DFT results

Within HSE06 ΔSCF on r2SCAN+rVV10 geometries, a C atom (bonded to 3 H and C) of intact adsorbed SiMe3(OEt) on hydroxylated monoclinic ZrO2(-111), with 4.5 bridging OH per nm² (coverage 0.75 per nm²) (remark: its lab check passed, but had no case like this; a bond of the surface opens) is found to have a core-level C 1s binding energy (from the vacuum level of the adsorbate-free surface, calibrated to one measured line) of 290.30 eV.
Within r2SCAN ΔSCF on r2SCAN+rVV10 geometries, a C atom (bonded to 3 H and N; one of 3 alike) of intact adsorbed NMe3 on non-crystalline SiO2 carrying 4.1 fluorine atoms per nm² of surface (at a coverage of 0.69/nm²) (remark: its lab check passed, but had no case like this; one small patch, and a learned potential made the glass; the surface is metastable, as it has a lower form) is found to have a core-level C 1s binding energy (from the vacuum level of the adsorbate-free surface, calibrated to one measured line) of 292.30 eV.
A C atom (in C8H24N4Ta; bonded to 3 H and N; one of 8 alike) of the adsorbed product of the step Ta(NMe2)5 → Ta(NMe2)4* + NMe2* on bare W(110) (coverage 0.88 per nm²) was studied in RPBE ΔSCF on r2SCAN+rVV10 geometries (remark: its lab check passed, but had no case like this; the product may have lower forms), where its core-level C 1s binding energy (from the Fermi level, calibrated to one measured line) equals 285.68 eV.
A C atom (in a molecule with no bond to the surface; bonded to 2 H and 2 C; one of 2 alike) of intact adsorbed trimethyl(pyrrolidino)silane on hydroxylated α-Al2O3(0001), with 15.3 bridging OH per nm² (coverage 0.73 per nm²) was studied in HSE06 ΔSCF on r2SCAN+rVV10 geometries (remark: its lab check passed, but had no case like this), where its core-level C 1s binding energy (from the vacuum level of the adsorbate-free surface, calibrated to one measured line) equals 289.52 eV.